First-principles data

DFT-r2SCAN gives hexagonal SnHgBa (P6_3/mmc) a bulk modulus B of 36 GPa.
DFT-r2SCAN gives cubic CuCo6Y12 (Im-3) a Drude plasma energy ħΩ_p of 1.44 eV, a root-mean-square Fermi velocity of 1.64 ×10⁵ m/s, a figure of merit ρ0λ of 42.8 ×10⁻¹⁶ Ω m² and a current spin polarization of 19 %.